Relaxed structures from a DFT study of Si2H6 adsorbed on Si-terminated NiSi2(111) precovered with 15.6 Si per nm²

They can include metastable forms and reference structures, such as a clean host or a free molecule. Learned potentials proposed many of the starting structures, and made any amorphous part.

A slab (H6Ni36Si92), relaxed in rev-vdW-DF2 with the first 54 atoms held:
134
Lattice="11.5344 0 0 -5.7672 9.9891 0 0 0 32.5" pbc="T T F"
Si 0 2.22 6
Si 3.845 2.22 6
Si 7.69 2.22 6
Si -1.922 5.55 6
Si 1.922 5.55 6
Si 5.767 5.55 6
Si -3.845 8.879 6
Si 0 8.879 6
Si 3.845 8.879 6
Ni 1.922 1.11 6.785
Ni 5.767 1.11 6.785
Ni 9.612 1.11 6.785
Ni 0 4.44 6.785
Ni 3.845 4.44 6.785
Ni 7.69 4.44 6.785
Ni -1.922 7.769 6.785
Ni 1.922 7.769 6.785
Ni 5.767 7.769 6.785
Si 0 0 7.57
Si 3.845 0 7.57
Si 7.69 0 7.57
Si -1.922 3.33 7.57
Si 1.922 3.33 7.57
Si 5.767 3.33 7.57
Si -3.845 6.659 7.57
Si 0 6.659 7.57
Si 3.845 6.659 7.57
Si 1.922 1.11 9.139
Si 5.767 1.11 9.139
Si 9.612 1.11 9.139
Si 0 4.44 9.139
Si 3.845 4.44 9.139
Si 7.69 4.44 9.139
Si -1.922 7.769 9.139
Si 1.922 7.769 9.139
Si 5.767 7.769 9.139
Ni 0 0 9.924
Ni 3.845 0 9.924
Ni 7.69 0 9.924
Ni -1.922 3.33 9.924
Ni 1.922 3.33 9.924
Ni 5.767 3.33 9.924
Ni -3.845 6.659 9.924
Ni 0 6.659 9.924
Ni 3.845 6.659 9.924
Si 0 2.22 10.709
Si 3.845 2.22 10.709
Si 7.69 2.22 10.709
Si -1.922 5.55 10.709
Si 1.922 5.55 10.709
Si 5.767 5.55 10.709
Si -3.845 8.879 10.709
Si 0 8.879 10.709
Si 3.845 8.879 10.709
Si -1.899 3.316 12.277
Si 1.946 3.316 12.28
Si 5.791 3.317 12.278
Si -3.821 6.646 12.275
Si 0.024 6.646 12.278
Si 3.868 6.646 12.278
Si -5.744 9.976 12.278
Si -1.899 9.975 12.278
Si 1.945 9.976 12.277
Ni 0.023 2.207 13.069
Ni 3.867 2.207 13.071
Ni 7.713 2.208 13.066
Ni -1.901 5.536 13.063
Ni 1.945 5.536 13.07
Ni 5.793 5.538 13.063
Ni -3.822 8.864 13.064
Ni 0.022 8.865 13.067
Ni 3.868 8.866 13.066
Si 1.945 1.093 13.86
Si 5.792 1.096 13.861
Si 9.634 1.096 13.862
Si 0.021 4.427 13.86
Si 3.872 4.428 13.859
Si 7.713 4.427 13.863
Si -1.9 7.755 13.861
Si 1.946 7.757 13.862
Si 5.791 7.756 13.863
Si 0.039 2.196 15.422
Si 3.886 2.196 15.422
Si 7.73 2.198 15.417
Si -1.884 5.526 15.414
Si 1.963 5.527 15.422
Si 5.811 5.528 15.414
Si -3.805 8.853 15.414
Si 0.039 8.856 15.418
Si 3.885 8.856 15.417
Ni 1.969 1.075 16.221
Ni 5.815 1.083 16.223
Ni 9.658 1.082 16.224
Ni 0.043 4.414 16.222
Ni 3.899 4.416 16.218
Ni 7.738 4.414 16.225
Ni -1.877 7.739 16.221
Ni 1.969 7.743 16.224
Ni 5.816 7.742 16.225
Si 1.969 3.303 16.939
Si -1.881 3.303 16.97
Si 5.814 3.305 16.968
Si -3.802 6.634 16.972
Si 0.043 6.636 16.967
Si 3.89 6.637 16.968
Si -5.727 9.962 16.969
Si -1.877 9.961 16.964
Si 1.965 9.965 16.971
Si 1.866 1.119 18.631
Si 5.718 1.141 18.636
Si 9.558 1.138 18.638
Si -0.073 4.48 18.634
Si 3.811 4.481 18.631
Si 7.638 4.475 18.638
Si -1.983 7.793 18.632
Si 1.871 7.801 18.638
Si 5.721 7.796 18.638
Si 1.874 3.358 19.505
Si 3.8 0.019 19.576
Si 7.641 0.028 19.598
Si 11.481 0.022 19.593
Si 5.725 3.358 19.59
Si 9.556 3.354 19.594
Si -0.054 6.696 19.585
Si 3.8 6.693 19.591
Si 7.641 6.686 19.607
H 1.756 1.247 22.117
H 0.034 4.231 22.13
H 3.852 2.47 22.209
H 2.139 5.435 22.23
Si 2.512 2.308 22.855
Si 1.332 4.349 22.866
H 2.724 1.833 24.258
H 1.03 4.754 24.275

A slab (H6Ni36Si92), relaxed in rev-vdW-DF2 with the first 54 atoms held:
134
Lattice="11.5344 0 0 -5.7672 9.9891 0 0 0 32.5" pbc="T T F"
Si 0 2.22 6
Si 3.845 2.22 6
Si 7.69 2.22 6
Si -1.922 5.55 6
Si 1.922 5.55 6
Si 5.767 5.55 6
Si -3.845 8.879 6
Si 0 8.879 6
Si 3.845 8.879 6
Ni 1.922 1.11 6.785
Ni 5.767 1.11 6.785
Ni 9.612 1.11 6.785
Ni 0 4.44 6.785
Ni 3.845 4.44 6.785
Ni 7.69 4.44 6.785
Ni -1.922 7.769 6.785
Ni 1.922 7.769 6.785
Ni 5.767 7.769 6.785
Si 0 0 7.57
Si 3.845 0 7.57
Si 7.69 0 7.57
Si -1.922 3.33 7.57
Si 1.922 3.33 7.57
Si 5.767 3.33 7.57
Si -3.845 6.659 7.57
Si 0 6.659 7.57
Si 3.845 6.659 7.57
Si 1.922 1.11 9.139
Si 5.767 1.11 9.139
Si 9.612 1.11 9.139
Si 0 4.44 9.139
Si 3.845 4.44 9.139
Si 7.69 4.44 9.139
Si -1.922 7.769 9.139
Si 1.922 7.769 9.139
Si 5.767 7.769 9.139
Ni 0 0 9.924
Ni 3.845 0 9.924
Ni 7.69 0 9.924
Ni -1.922 3.33 9.924
Ni 1.922 3.33 9.924
Ni 5.767 3.33 9.924
Ni -3.845 6.659 9.924
Ni 0 6.659 9.924
Ni 3.845 6.659 9.924
Si 0 2.22 10.709
Si 3.845 2.22 10.709
Si 7.69 2.22 10.709
Si -1.922 5.55 10.709
Si 1.922 5.55 10.709
Si 5.767 5.55 10.709
Si -3.845 8.879 10.709
Si 0 8.879 10.709
Si 3.845 8.879 10.709
Si -1.899 3.316 12.278
Si 1.945 3.316 12.278
Si 5.79 3.316 12.277
Si -3.821 6.646 12.277
Si 0.023 6.646 12.28
Si 3.868 6.646 12.278
Si -5.744 9.975 12.275
Si -1.899 9.975 12.278
Si 1.946 9.976 12.278
Ni 0.022 2.205 13.064
Ni 3.866 2.206 13.067
Ni 7.713 2.206 13.066
Ni -1.9 5.536 13.069
Ni 1.944 5.536 13.071
Ni 5.79 5.537 13.066
Ni -3.823 8.866 13.063
Ni 0.023 8.866 13.07
Ni 3.869 8.867 13.063
Si 1.944 1.095 13.861
Si 5.79 1.098 13.862
Si 9.635 1.096 13.863
Si 0.022 4.423 13.86
Si 3.869 4.426 13.861
Si 7.711 4.425 13.862
Si -1.902 7.757 13.86
Si 1.949 7.758 13.859
Si 5.79 7.756 13.863
Si 0.039 2.193 15.415
Si 3.883 2.196 15.418
Si 7.729 2.196 15.418
Si -1.884 5.525 15.422
Si 1.962 5.526 15.422
Si 5.806 5.527 15.417
Si -3.807 8.856 15.414
Si 0.039 8.857 15.423
Si 3.887 8.857 15.414
Ni 1.967 1.08 16.221
Ni 5.813 1.083 16.224
Ni 9.66 1.082 16.225
Ni 0.046 4.405 16.221
Ni 3.891 4.413 16.224
Ni 7.735 4.412 16.224
Ni -1.88 7.743 16.222
Ni 1.976 7.746 16.219
Ni 5.815 7.743 16.225
Si 0.046 6.633 16.94
Si -1.883 3.302 16.969
Si 1.967 3.301 16.965
Si 5.809 3.305 16.971
Si -3.804 6.633 16.97
Si 3.89 6.634 16.968
Si -5.725 9.963 16.972
Si -1.881 9.966 16.967
Si 1.966 9.967 16.968
Si 1.86 1.133 18.632
Si 5.715 1.141 18.639
Si 9.564 1.136 18.638
Si -0.058 4.449 18.631
Si 3.794 4.47 18.637
Si 7.634 4.467 18.637
Si -1.996 7.808 18.635
Si 1.887 7.81 18.632
Si 5.714 7.803 18.638
Si -0.05 6.687 19.506
Si 3.79 0.036 19.585
Si 7.644 0.032 19.592
Si 11.484 0.026 19.606
Si 1.876 3.348 19.577
Si 5.717 3.357 19.598
Si 9.556 3.351 19.592
Si 3.801 6.687 19.592
Si 7.632 6.683 19.593
H -0.197 4.571 22.111
H -1.916 7.557 22.125
H 1.901 5.787 22.233
H 0.192 8.756 22.235
Si 0.553 5.627 22.862
Si -0.621 7.672 22.867
H 0.747 5.147 24.266
H -0.929 8.078 24.274

A slab (H6Ni36Si92), relaxed in rev-vdW-DF2 with the first 54 atoms held:
134
Lattice="11.5344 0 0 -5.7672 9.9891 0 0 0 32.5" pbc="T T F"
Si 0 2.22 6
Si 3.845 2.22 6
Si 7.69 2.22 6
Si -1.922 5.55 6
Si 1.922 5.55 6
Si 5.767 5.55 6
Si -3.845 8.879 6
Si 0 8.879 6
Si 3.845 8.879 6
Ni 1.922 1.11 6.785
Ni 5.767 1.11 6.785
Ni 9.612 1.11 6.785
Ni 0 4.44 6.785
Ni 3.845 4.44 6.785
Ni 7.69 4.44 6.785
Ni -1.922 7.769 6.785
Ni 1.922 7.769 6.785
Ni 5.767 7.769 6.785
Si 0 0 7.57
Si 3.845 0 7.57
Si 7.69 0 7.57
Si -1.922 3.33 7.57
Si 1.922 3.33 7.57
Si 5.767 3.33 7.57
Si -3.845 6.659 7.57
Si 0 6.659 7.57
Si 3.845 6.659 7.57
Si 1.922 1.11 9.139
Si 5.767 1.11 9.139
Si 9.612 1.11 9.139
Si 0 4.44 9.139
Si 3.845 4.44 9.139
Si 7.69 4.44 9.139
Si -1.922 7.769 9.139
Si 1.922 7.769 9.139
Si 5.767 7.769 9.139
Ni 0 0 9.924
Ni 3.845 0 9.924
Ni 7.69 0 9.924
Ni -1.922 3.33 9.924
Ni 1.922 3.33 9.924
Ni 5.767 3.33 9.924
Ni -3.845 6.659 9.924
Ni 0 6.659 9.924
Ni 3.845 6.659 9.924
Si 0 2.22 10.709
Si 3.845 2.22 10.709
Si 7.69 2.22 10.709
Si -1.922 5.55 10.709
Si 1.922 5.55 10.709
Si 5.767 5.55 10.709
Si -3.845 8.879 10.709
Si 0 8.879 10.709
Si 3.845 8.879 10.709
Si -1.9 3.317 12.278
Si 1.945 3.317 12.278
Si 5.789 3.317 12.277
Si -3.821 6.646 12.277
Si 0.023 6.646 12.28
Si 3.868 6.647 12.278
Si -5.744 9.975 12.275
Si -1.899 9.976 12.277
Si 1.945 9.976 12.278
Ni 0.022 2.204 13.064
Ni 3.866 2.207 13.066
Ni 7.712 2.207 13.066
Ni -1.9 5.537 13.07
Ni 1.944 5.537 13.071
Ni 5.79 5.538 13.067
Ni -3.823 8.867 13.063
Ni 0.022 8.866 13.069
Ni 3.868 8.868 13.064
Si 1.945 1.096 13.863
Si 5.79 1.099 13.862
Si 9.634 1.097 13.862
Si 0.022 4.423 13.859
Si 3.869 4.426 13.861
Si 7.711 4.426 13.862
Si -1.902 7.758 13.861
Si 1.947 7.759 13.86
Si 5.79 7.758 13.861
Si 0.04 2.193 15.415
Si 3.884 2.197 15.417
Si 7.73 2.197 15.417
Si -1.883 5.526 15.423
Si 1.963 5.526 15.423
Si 5.807 5.528 15.418
Si -3.805 8.857 15.414
Si 0.041 8.858 15.421
Si 3.888 8.858 15.414
Ni 1.969 1.08 16.225
Ni 5.814 1.084 16.224
Ni 9.66 1.081 16.224
Ni 0.047 4.404 16.218
Ni 3.892 4.412 16.223
Ni 7.736 4.412 16.225
Ni -1.878 7.745 16.223
Ni 1.976 7.747 16.221
Ni 5.816 7.745 16.221
Si 0.046 6.632 16.941
Si -1.882 3.302 16.968
Si 1.967 3.302 16.968
Si 5.81 3.306 16.971
Si -3.803 6.635 16.967
Si 3.892 6.635 16.964
Si -5.724 9.965 16.972
Si -1.879 9.967 16.97
Si 1.966 9.968 16.969
Si 1.867 1.143 18.637
Si 5.717 1.148 18.637
Si 9.566 1.142 18.636
Si -0.054 4.454 18.631
Si 3.793 4.472 18.636
Si 7.635 4.473 18.639
Si -1.992 7.818 18.635
Si 1.886 7.818 18.63
Si 5.718 7.815 18.631
Si -0.048 6.693 19.508
Si 3.797 0.042 19.593
Si 7.645 0.041 19.592
Si 11.488 0.034 19.605
Si 1.876 3.359 19.59
Si 5.717 3.364 19.599
Si 9.56 3.357 19.59
Si 3.808 6.695 19.575
Si 7.633 6.694 19.584
H -1.726 7.88 22.146
H 1.729 7.86 22.119
H -1.715 5.455 22.224
H 1.709 5.437 22.251
Si -1.18 6.692 22.874
Si 1.179 6.689 22.873
H -1.685 6.739 24.282
H 1.685 6.763 24.28

A slab (H6Ni36Si92), relaxed in rev-vdW-DF2 with the first 54 atoms held:
134
Lattice="11.5344 0 0 -5.7672 9.9891 0 0 0 32.5" pbc="T T F"
Si 0 2.22 6
Si 3.845 2.22 6
Si 7.69 2.22 6
Si -1.922 5.55 6
Si 1.922 5.55 6
Si 5.767 5.55 6
Si -3.845 8.879 6
Si 0 8.879 6
Si 3.845 8.879 6
Ni 1.922 1.11 6.785
Ni 5.767 1.11 6.785
Ni 9.612 1.11 6.785
Ni 0 4.44 6.785
Ni 3.845 4.44 6.785
Ni 7.69 4.44 6.785
Ni -1.922 7.769 6.785
Ni 1.922 7.769 6.785
Ni 5.767 7.769 6.785
Si 0 0 7.57
Si 3.845 0 7.57
Si 7.69 0 7.57
Si -1.922 3.33 7.57
Si 1.922 3.33 7.57
Si 5.767 3.33 7.57
Si -3.845 6.659 7.57
Si 0 6.659 7.57
Si 3.845 6.659 7.57
Si 1.922 1.11 9.139
Si 5.767 1.11 9.139
Si 9.612 1.11 9.139
Si 0 4.44 9.139
Si 3.845 4.44 9.139
Si 7.69 4.44 9.139
Si -1.922 7.769 9.139
Si 1.922 7.769 9.139
Si 5.767 7.769 9.139
Ni 0 0 9.924
Ni 3.845 0 9.924
Ni 7.69 0 9.924
Ni -1.922 3.33 9.924
Ni 1.922 3.33 9.924
Ni 5.767 3.33 9.924
Ni -3.845 6.659 9.924
Ni 0 6.659 9.924
Ni 3.845 6.659 9.924
Si 0 2.22 10.709
Si 3.845 2.22 10.709
Si 7.69 2.22 10.709
Si -1.922 5.55 10.709
Si 1.922 5.55 10.709
Si 5.767 5.55 10.709
Si -3.845 8.879 10.709
Si 0 8.879 10.709
Si 3.845 8.879 10.709
Si -1.899 3.317 12.277
Si 1.946 3.316 12.278
Si 5.79 3.316 12.277
Si -3.822 6.647 12.278
Si 0.023 6.647 12.278
Si 3.868 6.646 12.28
Si -5.744 9.976 12.278
Si -1.899 9.976 12.274
Si 1.946 9.976 12.277
Ni 0.024 2.206 13.066
Ni 3.868 2.204 13.062
Ni 7.711 2.206 13.065
Ni -1.9 5.537 13.067
Ni 1.946 5.537 13.07
Ni 5.79 5.537 13.07
Ni -3.821 8.868 13.065
Ni 0.022 8.868 13.065
Ni 3.868 8.866 13.07
Si 1.947 1.097 13.864
Si 5.79 1.097 13.865
Si 9.635 1.099 13.862
Si 0.022 4.425 13.861
Si 3.868 4.422 13.859
Si 7.713 4.425 13.862
Si -1.899 7.757 13.862
Si 1.943 7.758 13.86
Si 5.793 7.758 13.859
Si 0.04 2.196 15.417
Si 3.885 2.193 15.413
Si 7.728 2.197 15.417
Si -1.883 5.528 15.419
Si 1.962 5.526 15.422
Si 5.807 5.526 15.421
Si -3.802 8.86 15.416
Si 0.038 8.859 15.416
Si 3.885 8.857 15.422
Ni 1.972 1.084 16.227
Ni 5.814 1.083 16.229
Ni 9.659 1.084 16.223
Ni 0.046 4.411 16.223
Ni 3.892 4.405 16.218
Ni 7.735 4.412 16.224
Ni -1.875 7.745 16.223
Ni 1.965 7.745 16.221
Ni 5.82 7.745 16.219
Si 3.89 6.633 16.941
Si -1.88 3.306 16.971
Si 1.964 3.304 16.971
Si 5.811 3.304 16.972
Si -3.799 6.634 16.965
Si 0.041 6.634 16.965
Si -5.723 9.968 16.966
Si -1.879 9.966 16.975
Si 1.966 9.967 16.969
Si 1.881 1.145 18.64
Si 5.714 1.144 18.643
Si 9.563 1.146 18.637
Si 3.796 4.447 18.632
Si -0.048 4.465 18.636
Si 7.64 4.466 18.636
Si -1.973 7.81 18.636
Si 1.858 7.812 18.632
Si 5.734 7.812 18.628
Si 3.802 6.685 19.505
Si 3.8 0.031 19.607
Si 7.644 0.037 19.59
Si 11.492 0.038 19.582
Si 1.876 3.357 19.604
Si 5.724 3.358 19.605
Si 9.567 3.36 19.599
Si -0.053 6.686 19.579
Si 7.65 6.686 19.581
H 5.769 7.509 22.016
H 1.911 7.688 21.955
H 2.807 5.551 22.686
Si 2.739 7.011 23.002
Si 4.885 7.958 23.137
H 4.787 9.449 23.091
H 2.047 7.184 24.317
H 5.527 7.558 24.426

A slab (H6Ni36Si92), relaxed in rev-vdW-DF2 with the first 54 atoms held:
134
Lattice="11.5344 0 0 -5.7672 9.9891 0 0 0 32.5" pbc="T T F"
Si 0 2.22 6
Si 3.845 2.22 6
Si 7.69 2.22 6
Si -1.922 5.55 6
Si 1.922 5.55 6
Si 5.767 5.55 6
Si -3.845 8.879 6
Si 0 8.879 6
Si 3.845 8.879 6
Ni 1.922 1.11 6.785
Ni 5.767 1.11 6.785
Ni 9.612 1.11 6.785
Ni 0 4.44 6.785
Ni 3.845 4.44 6.785
Ni 7.69 4.44 6.785
Ni -1.922 7.769 6.785
Ni 1.922 7.769 6.785
Ni 5.767 7.769 6.785
Si 0 0 7.57
Si 3.845 0 7.57
Si 7.69 0 7.57
Si -1.922 3.33 7.57
Si 1.922 3.33 7.57
Si 5.767 3.33 7.57
Si -3.845 6.659 7.57
Si 0 6.659 7.57
Si 3.845 6.659 7.57
Si 1.922 1.11 9.139
Si 5.767 1.11 9.139
Si 9.612 1.11 9.139
Si 0 4.44 9.139
Si 3.845 4.44 9.139
Si 7.69 4.44 9.139
Si -1.922 7.769 9.139
Si 1.922 7.769 9.139
Si 5.767 7.769 9.139
Ni 0 0 9.924
Ni 3.845 0 9.924
Ni 7.69 0 9.924
Ni -1.922 3.33 9.924
Ni 1.922 3.33 9.924
Ni 5.767 3.33 9.924
Ni -3.845 6.659 9.924
Ni 0 6.659 9.924
Ni 3.845 6.659 9.924
Si 0 2.22 10.709
Si 3.845 2.22 10.709
Si 7.69 2.22 10.709
Si -1.922 5.55 10.709
Si 1.922 5.55 10.709
Si 5.767 5.55 10.709
Si -3.845 8.879 10.709
Si 0 8.879 10.709
Si 3.845 8.879 10.709
Si -1.899 3.316 12.278
Si 1.945 3.316 12.278
Si 5.79 3.316 12.277
Si -3.821 6.646 12.277
Si 0.023 6.646 12.28
Si 3.868 6.646 12.278
Si -5.744 9.975 12.275
Si -1.899 9.975 12.278
Si 1.946 9.975 12.278
Ni 0.022 2.205 13.064
Ni 3.867 2.206 13.067
Ni 7.713 2.206 13.066
Ni -1.9 5.536 13.069
Ni 1.945 5.536 13.071
Ni 5.79 5.537 13.066
Ni -3.823 8.866 13.063
Ni 0.023 8.866 13.07
Ni 3.87 8.867 13.063
Si 1.945 1.095 13.861
Si 5.791 1.098 13.862
Si 9.635 1.096 13.863
Si 0.023 4.423 13.86
Si 3.87 4.426 13.861
Si 7.711 4.425 13.862
Si -1.902 7.757 13.86
Si 1.949 7.758 13.859
Si 5.791 7.756 13.862
Si 0.039 2.193 15.415
Si 3.883 2.196 15.418
Si 7.729 2.196 15.417
Si -1.884 5.525 15.422
Si 1.963 5.526 15.422
Si 5.807 5.527 15.417
Si -3.807 8.856 15.414
Si 0.04 8.857 15.422
Si 3.888 8.858 15.414
Ni 1.968 1.08 16.221
Ni 5.814 1.083 16.225
Ni 9.66 1.082 16.226
Ni 0.046 4.405 16.221
Ni 3.892 4.413 16.223
Ni 7.735 4.411 16.224
Ni -1.88 7.743 16.222
Ni 1.976 7.746 16.218
Ni 5.815 7.743 16.225
Si 0.046 6.633 16.94
Si -1.882 3.302 16.969
Si 1.967 3.301 16.964
Si 5.809 3.305 16.971
Si -3.804 6.633 16.969
Si 3.891 6.634 16.968
Si -5.725 9.963 16.972
Si -1.88 9.965 16.967
Si 1.966 9.967 16.969
Si 1.861 1.132 18.632
Si 5.716 1.141 18.639
Si 9.564 1.136 18.639
Si -0.057 4.448 18.631
Si 3.796 4.469 18.636
Si 7.635 4.466 18.637
Si -1.995 7.808 18.634
Si 1.888 7.81 18.632
Si 5.715 7.804 18.637
Si -0.049 6.687 19.507
Si 3.79 0.035 19.586
Si 7.644 0.032 19.593
Si 11.485 0.026 19.607
Si 1.877 3.347 19.576
Si 5.718 3.356 19.598
Si 9.558 3.351 19.593
Si 3.802 6.686 19.59
Si 7.633 6.683 19.591
H -0.13 4.551 22.117
H -1.933 7.487 22.12
H 1.927 5.835 22.217
H 0.134 8.753 22.262
Si 0.592 5.631 22.86
Si -0.649 7.636 22.875
H 0.816 5.159 24.262
H -0.983 8.016 24.284
